Calculated properties

crystal & symmetry & theory & result \\
\hline
InScZrC & P-6m2 & PET-OMat-S (machine-learned potential) & Voigt–Reuss–Hill shear modulus 54.55 GPa; aggregate Young's modulus Y (VRH) 135.7 GPa; c11 189.3 GPa; c12 61.76 GPa; c13 42.14 GPa; c33 137.9 GPa \\
NbSiC2 & R3m & PET-OMat-S (machine-learned potential) & Voigt–Reuss–Hill shear modulus 79.10 GPa; aggregate Young's modulus Y (VRH) 207.6 GPa; c11 323.7 GPa; c12 107.4 GPa; c13 105.2 GPa; c33 381.1 GPa \\
Ti3WHfC5 & R3m & PET-OMAD-S (machine-learned potential) & Voigt–Reuss–Hill shear modulus 169.1 GPa; aggregate Young's modulus Y (VRH) 416.5 GPa; c11 477.7 GPa; c12 135.7 GPa; c13 162.7 GPa; c33 445.8 GPa \\
CoFeNi2 & Pmm2 & MEAM (force field) & Voigt–Reuss–Hill shear modulus 82.09 GPa; aggregate Young's modulus Y (VRH) 217.0 GPa; ν_VRH 0.322; isotropic aggregate V_P 6.042 km s⁻¹; transverse elastic wave velocity in the polycrystal 3.096 km s⁻¹; Debye temperature (elastic) 460.7 K \\
Ga2CO & P3m1 & SevenNet-l3i5 (machine-learned potential) & Voigt–Reuss–Hill shear modulus 53.53 GPa; aggregate Young's modulus Y (VRH) 141.7 GPa; c11 240.1 GPa; c12 136.2 GPa; c13 79.74 GPa; c33 171.8 GPa \\
Al2Ga2InSb5 & R3m & PET-MAD-S 1.6 (machine-learned potential) & Voigt–Reuss–Hill shear modulus 25.34 GPa; aggregate Young's modulus Y (VRH) 64.59 GPa; c11 85.44 GPa; c12 30.36 GPa; c13 25.80 GPa; c33 94.67 GPa \\
Cd6SSe2Te3 & C2/m & PET-OMat-S (machine-learned potential) & Voigt–Reuss–Hill shear modulus 22.61 GPa; aggregate Young's modulus Y (VRH) 59.24 GPa; ν_VRH 0.310; isotropic aggregate V_P 3.500 km s⁻¹; transverse elastic wave velocity in the polycrystal 1.837 km s⁻¹; Debye temperature (elastic) 207.1 K \\
Mo2ZrN3 & C2/m & MACE-MPA-0 (machine-learned potential) & Voigt–Reuss–Hill shear modulus 70.93 GPa; aggregate Young's modulus Y (VRH) 195.6 GPa; ν_VRH 0.379; isotropic aggregate V_P 6.738 km s⁻¹; transverse elastic wave velocity in the polycrystal 2.973 km s⁻¹; Debye temperature (elastic) 446.4 K \\